Simulation summary

- C–H bond cleavage in adsorbed cyclopentadiene to give adsorbed Cp and H on Al/Ir-terminated IrAl(110): harmonic transition-state theory on r2SCAN+rVV10//rev-vdW-DF2 (remark: the same calculation in rev-vdW-DF2 missed its lab check on barriers) log10 k_fwd (s⁻¹) at 200 °C 3.4, log10 k_fwd (s⁻¹) at 300 °C 5.1, log10 k_fwd (s⁻¹) at 400 °C 6.4, log10 of the reverse reaction rate per site in s⁻¹ at unit coverages and 300 °C 4.9, log10 of the reaction probability per gas-surface collision at 300 °C 0.0